compound  symmetry  system  theory  remark  result
Ca2Zn2Al  Immm  -  r2SCAN meta-GGA  without LO-TO splitting  highest zone-center phonon frequency 281 cm-1
NiIrWMo  Fmmm  -  PBEsol+DMFT  -  largest lasting moment of a d shell in the paramagnet 0.101 μB; largest instantaneous moment of a d shell 1.742 μB; mass enhancement of the quasiparticles 1.185
AgInSb  Fmmm  -  r2SCAN meta-GGA  doubtful: it relaxed to a cell whose proportions differ from the given one's by over 8%  density of states within about 0.2 eV of the Fermi level 0.429 states/eV per atom; Drude plasma energy (mean over directions) 5.795 eV; resistivity times mean free path, ρλ (mean over directions) 13.42 10⁻¹⁶ Ω m²
NiPtCo₂Mo₂  P4/mmm  -  RPA@PBEsol  doubtful: it includes the strain energy of another functional's geometry  formation energy 0.14 eV/atom
CsRbNa2Ti2O6  Amm2  +3.6% uniaxial strain along [100], other dimensions held  HSE06 hybrid DFT  -  computed smallest direct gap 5.261 eV
Co₄RhNb  F-43m  -  r²SCAN+rVV10  -  density of states within about 0.2 eV of the Fermi level 0.981 states/eV per atom; spin polarisation near the Fermi level -54.41 %; largest spin moment on one atom 1.890 μB
spinel Ti₂MgO₄  -  -  TM  -  volume 10.9 Å³/atom
CuNO3  R-3c  -  optB88-vdW  doubtful: the gap is so narrow that the bands may be inverted  mean electron effective mass 1.39 m_e
Cd3Hg2S5  R3m  -3% uniaxial strain along [0001]  HSE06 hybrid DFT  -  mean transverse strain 0.896 %
WNb₂Si₆  C222  -  DFT (PBEsol)  -  bulk modulus 202 GPa
SnPtPd₂  P4/mmm  biaxially strained by -3% in the (001) plane  MACE-MPA-0 (machine-learned potential)  -  volume 16.3 Å³/atom
Al₃As₂Sb  Imm2  +4.5% biaxial strain in (010), no Poisson relaxation  DFT (PBEsol)  -  energy relative to the unstrained cell 44.33 meV/atom; mean in-plane stress, positive in tension 5.801 GPa